We ran DFT-r2SCAN on Sc5Zr4N10 (#2) and found that its formation energy is -2.01 eV per atom. When Ag16GaB15Se32 (#82) is calculated with r2SCANh, the volume is 19.3 Å³ per atom. We ran DFT-r2SCAN on La27WPt17(11-1) (#1) and found that its surface energy is 0.84 J/m². When WNi (#11) is calculated with DFT-r2SCAN, the shear modulus is 85 GPa and the Young's modulus is 232 GPa. We ran r2SCAN, from the Fermi surface on Fe2MoAl (#225) and found that its mean plasma frequency is 4.21 eV. We ran DFT-r2SCAN on Y8Si11 (#44) and found that its formation energy is -0.79 eV per atom. We ran DFT-r2SCAN on Pr3BiO4Br4(113) (#99) and found that its surface energy is 0.54 J/m². We ran DFT-r2SCAN on MnCoP2 (#26) and found that its density is 6.25 g/cm³, its energy above competing phases is 55 meV/atom, its cohesive energy is 4.21 eV/atom and its states at Fermi level is 0.41 per eV per atom. When Hf2ZrN2(01-15) (#166) is calculated with DFT-r2SCAN, the work function is 3.30 eV. We ran r2SCAN+rVV10 on BaAl2Te2Se2 (Cccm) and found that its formation energy is -1.26 eV per atom. When CuCrAs2Se6(131) (#5) is calculated with r2SCAN+rVV10 (remark: perhaps lowered by a distortion), the surface energy is 0.36 J/m². We ran DFT-r2SCAN on Y2Au2In (#127) and found that its volume is 23.4 Å³ per atom.